1. NiCoGeSi in P4mm: PET-OMat-S (machine-learned potential) Hill shear modulus 43.74 GPa, Hill-averaged Young's modulus 120.5 GPa, elastic stiffness coefficient c11 176.7 GPa, elastic stiffness coefficient c12 173.1 GPa, elastic stiffness coefficient c13 117.8 GPa, elastic stiffness coefficient c33 325.4 GPa
2. ZrHf7CN7 in P1, Cl substituting for N (Cl_N) (site 4 of 7), 1 in 14: RPBE density of states N(E) averaged over approximately EF ± 0.4 eV 0.249 states/eV per atom
3. chalcopyrite magnesium silicon phosphide(110), 8.1 Å film: GGA-PBE CBM depth below vacuum 4.27 eV
4. θ-iron carbide(100), 10.0 Å film: GGA-PBE E_surf 2.98 J/m2
5. InBNAs in R3m: PET-MAD-S 1.6 (machine-learned potential) heat of formation -0.19 eV atom⁻¹
6. IrTiO4(100) in I-4m2, 5.8 Å film: vdW-DF2 E_vac − EF 6.02 eV
7. FeBiO2S in P4mm: LDA computed maximum gap around the Fermi energy 0.758 eV, computed highest occupied to lowest unoccupied eigenvalue gap 0.758 eV
8. In2Ga3Sb5 in P1, neutral Sb vacancy (site 2 of 5), 30-atom cell: r²SCAN avg. 1NN radial relaxation around the defect (+ outward, − inward) -0.342 Å, largest displacement of a host atom 0.608 Å
9. Mg2ZnSiO5 in Cmme: GGA-PBE calculated density 3.788 g/cm^3, average distance from each atom to its closest neighbor 1.817 Å, a 9.095 Å, b-axis length 9.256 Å, lattice parameter c 4.625 Å, average distance between Zn and its 5 nearest neighbours 2.181 Å
10. NiPtFeMn in Pmm2: GGA-PBE density of states N(E) averaged over approximately EF ± 0.4 eV 0.956 states/eV per atom, maximum site-projected spin moment 3.458 Bohr magnetons
11. CaF2-type nickel disilicide: GGA-PBE density of states N(E) averaged over approximately EF ± 0.2 eV 0.304 states/eV per atom, average vF 6.868 10⁵ m/s
12. tetrataenite (FeNi), (110) facet, 7.0 Å film: GGA-PBEsol (remark: doubtful) spin polarization P close to the Fermi level -64.95 %
13. Na3VO4 (trisodium vanadate) in I-42m, (100) facet, 12.5 Å film: LDA computed minimum direct band gap 2.200 eV
14. Ni4TaTi in F-43m, Hf substituting for Ti (Hf_Ti), 1 in 4: GGA-PBE (remark: doubtful) M_tot per cell 2.429 Bohr magnetons
15. stishovite (silicon dioxide), (001) facet, 4.0 Å film: GGA-PBEsol CBM depth below vacuum 5.00 eV; vs experiment: SiO2 (phase not stated): electron affinity 0.9 eV
16. chalcopyrite SnBeAs2(110) in I-42d, 4.0 Å film: RPBE computed minimum direct band gap 1.237 eV